At the one-shot HSE06 on r2SCAN+rVV10 orbitals and geometries level, a Pca2_1 ZrO2 (100) slab in vacuum (6 cation layers) (polar axis c, 1×2 cell, bare, doped with 1 N for O and 1 F for O per 51 Å² cell, dopants in the second cation layer) (remark: the same calculation in r2SCAN+rVV10 missed its lab check; the doped film is only metastable; the doped film is only metastable with the dopants in the middle) shows a segregation energy from the film's middle (negative if favorable) of -0.120 eV per N.

At the rev-vdW-DF2 level, layer of I adatoms on the (110) surface of RuAl with mixed Al-Ru termination (in-plane cell area 1.01 nm²) shows a work function (3.9 per nm²) of 4.64 eV, a mean Bader charge per adsorbate (3.9 per nm²) of -0.23 e, a work function (4.9 per nm²) of 4.63 eV, a mean Bader charge per adsorbate (4.9 per nm²) of -0.27 e, a work function (5.9 per nm²) of 4.73 eV and a mean Bader charge per adsorbate (5.9 per nm²) of -0.21 e.